We ran r²SCAN on the (211) surface of MgZr2Ga2 [P4/mbm] and found that its workfunction is 4.05 eV.
We ran r2SCAN+rVV10 on the (110) surface of Cs2HgAsBr6 [Fm-3m] and found that its workfunction is 4.98 eV.
We ran r²SCAN on a (100) slab of monoclinic Sc2V3O8 [C2/m, #12] and found that its workfunction is 3.93 eV.
We ran r²SCAN on a (001) slab of monoclinic Co8Pt3 [C2/m, #12] and found that its workfunction is 4.51 eV.
We ran r²SCAN on the (411) surface of Ti4Ni4Si7 [I4/mmm] (no spin) and found that its workfunction is 4.72 eV.
We ran r²SCAN on a (110) slab of tetragonal InMo4O6 [P4/mbm, #127] and found that its workfunction is 4.46 eV.
When the (110) surface of ThRu3C [Pm-3m] is calculated with r²SCAN, the workfunction is 3.78 eV.
We ran r2SCAN+rVV10 on a (110) slab of orthorhombic Na3Ag4Sb4 [Immm, #71] and found that its workfunction is 3.61 eV.
We ran r²SCAN on the (11-22) surface of Nb5N6 [P63/mcm] and found that its workfunction is 4.03 eV.
We ran r²SCAN on the (110) surface of Zr4CN [I41md] and found that its workfunction is 3.14 eV.
We ran r²SCAN on a (100) slab of cubic CuCo4S8 [F-43m, #216] (no spin) and found that its workfunction is 5.78 eV.
We ran r²SCAN on a (131) slab of monoclinic Ce3GeTe2 [C2/m, #12] and found that its workfunction is 2.99 eV.
When the (112) surface of CaPdIn2 [Cmcm] is calculated with r²SCAN, the workfunction is 3.88 eV.
We ran r²SCAN on the (021) surface of Cu3In [Pmmn] and found that its workfunction is 4.55 eV.
We ran r²SCAN on a (301) slab of tetragonal CaPd8 [I4/mmm, #139] and found that its workfunction is 4.44 eV.
We ran r²SCAN on a (20-1) slab of monoclinic Y6C2N [C2/m, #12] and found that its workfunction is 3.77 eV.
We ran r²SCAN on the (10-12) surface of Y5Si3C [P63/mcm] and found that its workfunction is 3.29 eV.
When a (210) slab of tetragonal In2SbTe [P4/mmm, #123] is calculated with r2SCAN+rVV10, the workfunction is 4.44 eV.
When the (111) surface of NiSi2 [Fm-3m] (no spin) is calculated with r²SCAN, the workfunction is 4.66 eV. In experiments on NiSi2 (Fm-3m), the work function is 5.03 eV.
When a (111) slab of orthorhombic Mo2BC [Cmcm, #63] is calculated with r²SCAN, the workfunction is 4.48 eV.
When the (10-10) surface of ZrAgZn [P63/mmc] is calculated with r²SCAN, the workfunction is 4.82 eV.
When a (021) slab of orthorhombic Fe5Ir [Cmmm, #65] is calculated with r²SCAN, the workfunction is 4.04 eV.
We ran GGA-PBEsol on a (311) slab of monoclinic Sc8C2N3 [C2/m, #12] and found that its workfunction is 2.78 eV.
When the (10-12) surface of W5N6 [P63/mcm] is calculated with r2SCAN+rVV10, the workfunction is 4.08 eV.
When a (110) slab of tetragonal Pb2PtO6 [P42/mnm, #136] is calculated with r²SCAN, the workfunction is 6.68 eV.
When a (01-12) slab of rhombohedral Li2AgGa2 [R-3m, #166] is calculated with r²SCAN, the workfunction is 3.29 eV.
We ran r²SCAN on a (121) slab of orthorhombic Ca3Cu4Zn4 [Immm, #71] and found that its workfunction is 3.40 eV.
When a (100) slab of rocksalt YSb [Fm-3m, #225] is calculated with r²SCAN, the workfunction is 4.07 eV.
When the (100) surface of Cu2BS3 [Cmc21] is calculated with r²SCAN, the workfunction is 5.46 eV.
When a (101) slab of orthorhombic Y2SiP [Cmcm, #63] is calculated with r²SCAN, the workfunction is 3.50 eV.
When a (001) slab of monoclinic KSn4Te5 [C2/m, #12] is calculated with r2SCAN+rVV10, the workfunction is 3.05 eV.
We ran r²SCAN on a (100) slab of FeAl2O4 spinel and found that its workfunction is 3.84 eV.